crystal; symmetry; case; method; enthalpy of formation [eV/atom]; experimental value
orthorhombic VNiB; Cmcm, #63; -; r2SCAN meta-GGA; -0.6; -
hexagonal Nd₆Cu₂Al₁₀H; P-6, #174; without spin polarization; r2SCAN meta-GGA; -0.5; -
defect chalcopyrite HgGa2Se4; I-4; -; HSE06+D3; -0.6; -
orthorhombic Pb₂BiF₇; Imm2, #44; -; r2SCAN meta-GGA; -2.5; -
tetragonal Hg₅In₂Te₈; P-4m2, #115; -; DFT (PBE); -0.2; -
Ni2CuSb; Fm-3m; -; r2SCAN meta-GGA; -0.1; -
cubic LiCaPtSb; F-43m, #216; -; r2SCAN meta-GGA; -0.9; -
L12 TiPt₃; Pm-3m, #221; -; DFT (PBEsol); -0.9; -
tetragonal BaSrHf₂O₆; I-42m, #121; -; r2SCAN meta-GGA; -3.6; -
rhombohedral PbMg(BO₃)₂; R-3, #148; -; HSE06+D3; -2.2; -
tetragonal SrIrSi; I4₁md, #109; -; r2SCAN meta-GGA; -0.7; -
LaPdGe; P63/mmc; -; r2SCAN meta-GGA; -1.0; -
NbPtAu; P4/nmm; -; r2SCAN meta-GGA; -0.4; -
CeAs; Fm-3m; -; DFT (PBE); -1.4; formation enthalpy = -68.9 kcal/mol, or -1.49 eV/atom (NaCl structure)
RbLi2Bi; Pmmn; -; HSE06+D3; -0.6; -
hexagonal Pt₂InSn₂; P6₃mc, #186; -; r2SCAN meta-GGA; -0.6; -
Sr2ScIrSb2; P-4m2; -; r2SCAN+rVV10; -0.9; -
La2SF4; R-3m; -; r2SCAN meta-GGA; -4.1; -
triclinic Ba₂Ag₆S₅; P-1, #2; -; r2SCAN meta-GGA; -0.8; -
tetragonal YZrV₂Si₂; P4mm, #99; -; r2SCAN meta-GGA; -0.7; -
orthorhombic RbCu₅S₃; Pmma, #51; -; r2SCAN meta-GGA; -0.5; -
trigonal LiTiON; P-3m1, #164; -; r2SCAN+rVV10; -2.0; -
hexagonal platinum monoboride (PtB); P6₃/mmc, #194; -; r2SCAN+rVV10; 0.1; -
antiperovskite Mg₃AsN; Pm-3m, #221; -; r2SCAN meta-GGA; -0.9; -
tetragonal LaCuBC; P4/nmm, #129; -; r2SCAN meta-GGA; -0.3; -
rhombohedral BiRhO₃; R-3, #148; -; r2SCAN meta-GGA; -1.0; -
cubic Sc₄Rh₇Ge₆; Im-3m, #229; -; r2SCAN meta-GGA; -1.0; -
triclinic zinc thioaluminate (ZnAl₂S₄); P1, #1; -; r2SCAN meta-GGA; -1.1; -
monoclinic Ba₃BiAlO₃; P2₁/m, #11; -; r2SCAN meta-GGA; -2.5; -
Au2Be; I4/mcm; -; DFT (PBE); -0.1; -
hexagonal LaNi₂Ga₃; P6/mmm, #191; -; r2SCAN meta-GGA; -0.6; -
tetragonal SrSc₅Ru₄; P4/nmm, #129; -; r2SCAN meta-GGA; -0.5; -